Simulation summary

Rb2NaRhBr6 [P-3m1]; r²SCAN+rVV10; formation enthalpy -1.39 eV per atom
AlV2F9 [P-3m1]; r²SCAN+U; formation enthalpy -3.40 eV per atom
NaReO4 [I41/amd]; r²SCAN+rVV10; formation enthalpy -1.96 eV per atom; vs measured: NaReO4 (I41/a): formation enthalpy = -1057.1 kJ/mol (298 K)
Be2As2O7 [Pm]; r²SCAN+rVV10; formation enthalpy -1.74 eV per atom
MgSe [P42/mnm]; r²SCANh; formation enthalpy -1.48 eV per atom; vs measured: MgSe (phase not stated): formation enthalpy = -272.9 kJ/mol, or -1.414 eV/atom
Mn2GeO6 [P-421m]; r2SCAN; formation enthalpy -1.94 eV per atom
TlMn3O6 [C2/m]; r²SCAN+rVV10; formation enthalpy -1.72 eV per atom
orthorhombic W2C; r2SCAN; formation enthalpy -0.01 eV per atom; vs measured: W2C (phase not stated): formation enthalpy = -6.3 kcal/mol (298 K, combustion calorimetry)
Na9Sm6NbO16 [P-42m]; HSE06; formation enthalpy -2.65 eV per atom
ScTaC2 [P63/mmc]; r2SCAN; formation enthalpy -0.68 eV per atom
SmSI [R-3m]; PBE; formation enthalpy -1.82 eV per atom
TiTaNb [I4mm]; r2SCAN; formation enthalpy 0.07 eV per atom